Calculated properties

With transition-state theory on r2SCAN+rVV10, we obtain for the reaction H* + H* → H2(g) (recombinative desorption) at the two atoms of one dimer (Ge-H and Si-H) on otherwise clean Ge(001)-(2×1) surface (2.56 nm² cell) (remark: this method missed its lab check on barriers; a higher saddle may lie on the way; other bonds change too; the surface rearranged as it relaxed) a log10 of the rate constant of crossing the barrier in s⁻¹ (300 °C) of -3.5, a log10 of the rate constant of crossing the barrier in s⁻¹ (400 °C) of -0.9 and a log10 of the rate constant of crossing the barrier in s⁻¹ (500 °C) of 1.0.

Calculations on Rh-site Al at the [1-10] symmetric tilt Σ3 (112) grain boundary in CsCl-type RhAl (one antisite atom per 0.87 nm²) with DFT-PBEsol (remark: not checked against measurements) yield a Rice-Wang change in the work of separation per antisite atom (negative if embrittling) (antisite atom at its most stable site on either fracture surface) of -1.69 eV.

Calculations on N on O's site in amorphous Ga-Zn oxide (Ga:Zn = 1:5) (at an O site originally bonded to Ga at 1.82 Å, Zn at 1.94 Å, Zn at 2.07 Å, Zn at 2.11 Å) with DFT-HSE06 (remark: a learned potential made the glass; not checked against measurements, and a related check on crystals missed; one site in one model; includes a lasting rearrangement of the glass) yield a reaction energy of filling the O vacancy (negative if favourable) (from ½N2, charge 0 when empty and -1 when filled, Fermi level at the conduction band minimum) of 0.43 eV and a reaction energy of filling the O vacancy (negative if favourable) (from ½N2, charge +2 when empty and -1 when filled, Fermi level at the conduction band minimum) of -0.45 eV.

Calculations on an inhibitor layer of 2,2,6,6-tetramethyl-3,5-heptanedione (enol) (bound by Hthd + NH2* → C11H19O2* + NH3) on a-Si3N4 surface bearing 4.3 NH2 groups and 4.3 NH groups per nm² (1.16 nm² cell) with rev-vdW-DF2//r2SCAN+rVV10 (remark: r2SCAN+rVV10 missed its lab check on layers' densities and losses; one patch of a glass that a learned potential made; the slab has a lower form; this layer may not form) yield a reaction energy per added molecule (from 0 to 0.9 per nm²) of -0.41 eV, a reaction energy per added molecule (from 0.9 to 1.7 per nm²) of -0.36 eV and a reaction energy per added molecule (from 1.7 to 2.6 per nm²) of 3.78 eV.

With RPBE//rev-vdW-DF2, we obtain for decomposition of adsorbed Al(CH2CHCH2)(CH3)2 to adsorbed Al(CH3)2 and adsorbed CH2CHCH2 on Al/Ni-terminated NiAl(110) (remark: the saddle has no imaginary mode on a rigid slab) an activation barrier from the adsorbed reactant of 0.13 eV and an energy of the transition state relative to the gas-phase reactant of 0.16 eV.

Calculations on the tetragonal polymorph of ZrO2 (P42/nmc) (clamped to the polar phase's (111) plane at -2% biaxial strain, in its own lowest orientation) with DFT (LDA) (remark: not checked against measurements) yield a shortest edge of the pseudocubic cell of 5.008 Å, a middle edge of the pseudocubic cell of 5.010 Å and a longest edge of the pseudocubic cell of 5.109 Å.

Calculations on a single N-for-O substitution in an amorphous oxide with cation composition In:Ga:Zn = 1:4:1 (at an O site originally bonded to Ga at 1.81 Å, Ga at 1.91 Å, In at 2.12 Å) with DFT-r2SCAN (remark: a learned potential made the glass; not checked against measurements, and a related check on crystals missed; the RPA puts such levels lower in energy; one site in one model) yield a transition level below conduction band (+1/-1) of 0.86 eV.

Calculations on the aqueous cleavage of the Si-O bond of SiH(OSiH3)2-OSiH3 (a cluster model of hydrogen silsesquioxane) by water (helped by H3PO4) (3 further explicit waters, etchant at 1 mol/L, associative path) with PBE0-D3(BJ)/SMD//B3LYP-D4 (remark: this method missed its lab check) yield a Gibbs energy barrier at 25 °C (largest rise from the reactants or any minimum reached first) of 74.4 kJ/mol and a log10 of the Eyring rate per bond in s⁻¹ (25 °C, 1 mol/L of etchant) of -0.2.